[r²SCAN] HfWTi₂O₈ (Cmmm, orthorhombic): formation energy = -3.0 eV per atom
[TM] AlGeP (112̄0) (P3m1, trigonal), slab thickness = 7.8 Å: ionization potential = 5.1 eV
[GGA-PBEsol] Sc₆InAlN₈ (Cm, monoclinic), neutral Sc vacancy (site 4 of 6), 32-atom host supercell: calculated widest gap near the Fermi level = 0.709 eV, calculated gap between filled and empty levels = 0.000 eV
[vdW-DF-cx] MnFe₃Co₂ (0 1 0) (Cmmm, orthorhombic), slab thickness = 11.9 Å: work function = 4.6 eV